* SiO2(101) surface (α-cristobalite) bearing 4.9 OH/nm² as single silanols, reaction O-Si(nPr)(OMe)2* + H → O-Si(OMe)2* + C3H8 (ligand's removal by a hydrogen atom; following O-H* + Si(nPr)(OMe)3 → O-Si(nPr)(OMe)2* + MeOH; the grafted Si is bonded to one O of the surface), 1.63 nm² supercell: r2SCAN+rVV10 (remark: not checked against measurements) barrier height referenced to the adsorbed state 1.19 eV, TS energy vs. separated reactants 1.15 eV, reverse reaction barrier relative to the adsorbed product state 1.86 eV, ΔE‡_overall, largest rise from any state to a subsequent one, desorption step included 1.19 eV
* otherwise clean Si(111)2×2 with adatoms, reaction Cl* + H* → HCl(g) (recombinative desorption) at an adatom and the nearest rest atom (Si-Cl and Si-H), 1.54 nm² supercell: RPBE//r2SCAN+rVV10 (remark: r2SCAN+rVV10 missed its lab check on barriers; no saddle was found) activation barrier 2.23 eV